Calculated properties

r²SCAN predicts that CaAl2P2 in P63/mmc has a Fröhlich α (electrons) of 0.483, a polaron binding energy for electrons of 21 meV, an e⁻ polaron eff. mass of 0.41 m0, a hole Fröhlich coupling constant of 0.368, a hole-polaron binding energy Eb of 17 meV and an effective mass of the hole polaron of 0.28 m0.
r²SCAN gives NaNd3GeS7 in P63 (at 300 kelvin) a phonon frequency below which 50% of the heat is carried for a grain size of 100 nm of 45 1/cm and a phonon frequency below which 90% of the heat is carried for a grain size of 100 nm of 123 1/cm.
r2SCAN+rVV10 gives Cs2Cu2TiSe4 in P42/mcm a constant-volume specific heat (Cv, 298 K) of 0.283 J g⁻¹ K⁻¹.
HSE06 + spin-orbit coupling gives electron transport in Zn3InAlO6 in R3m a 900 K Seebeck coefficient when doped to 1e+18 carriers per cubic centimeter of -484 uV/K, a 900 K Seebeck coefficient when doped to 1e+19 carriers per cubic centimeter of -289 uV/K and a 900 K Seebeck coefficient when doped to 1e+20 carriers per cubic centimeter of -116 uV/K.